compound & system & theory & remark & H(298 K) − ΣH(free reactants, 298 K) [kJ/mol] \\
\hline
intermediate of the gas-phase oxidative addition Rh(hfac)(CO) + HCl → RhH(hfac)Cl(CO) & singlet, with both the old and the new bonds; hfac: hexafluoroacetylacetonate & ωB97M-V//ωB97X-D3(BJ) & not checked against measurements & -66.1 \\
product complex of the gas-phase ligand exchange Ti(CH3)2Cp2 + BH3 → TiH(CH3)Cp2 + BH2CH3 & spin-zero state & PBE0-D3(BJ)//ωB97X-D3(BJ) & not checked against measurements & -193.2 \\
the product complex of the gas-phase ligand exchange Mo(N(CH3)2)4 + AlCl3 → Mo(N(CH3)2)3Cl + Al(N(CH3)2)Cl2 & singlet & r2SCAN-D4//ωB97X-D3(BJ) (ωB97X-V for some structures) & not checked against measurements; spin-contaminated & -174.4 \\
SnCl2·HN(CH3)2 reactant complex preceding gas-phase protolysis to Sn(N(CH3)2)Cl + HCl & spin-zero state & ωB97M-V//ωB97X-D3(BJ) & not checked against measurements & -111.8 \\
exit-channel complex of the gas-phase NbF5 + SiCl(CH3)3 → NbClF4 + SiF(CH3)3 ligand exchange & spin-zero state & PBE0-D3(BJ)//ωB97X-D3(BJ) & not checked against measurements & -58.5 \\
product complex of the gas-phase ligand exchange Mo((CH3)3CN)2(N(CH3)2)2 + SiH2Cl2 → MoH((CH3)3CN)2(N(CH3)2) + SiHCl2N(CH3)2 & spin-zero state & ωB97M-V//ωB97X-D3(BJ) & not checked against measurements & -80.2 \\
reactant complex for gas-phase oxidative addition of PH3 to Ni(CO)3 to give NiH(PH2)(CO)3 & spin-zero state & ωB97M-V//ωB97X-D3(BJ) (ωB97X-V for some structures) & not checked against measurements & -78.9 \\
an intermediate of the gas-phase ligand exchange RuF5 + SiH2I2 → RuF4I + SiH2FI & quartet, with both the old and the new bonds & ωB97M-V//ωB97X-D3(BJ) & not checked against measurements & -109.4 \\